First-principles data

a collision-limit estimate on ωB97M-V//PBE0-D3(BJ) predicts that the gas-phase reaction TiCl3(OtBu) → TiCl3 + OtBu (remark: not checked against measurements; unsure, as CCSD(T) disagrees) has a log₁₀ of the upper-bound high-pressure-limit rate coefficient in s⁻¹ at 200 °C of -23.8, a log₁₀ of the upper-bound high-pressure-limit rate coefficient in s⁻¹ at 300 °C of -16.3 and a log₁₀ of the upper-bound high-pressure-limit rate coefficient in s⁻¹ at 400 °C of -11.1.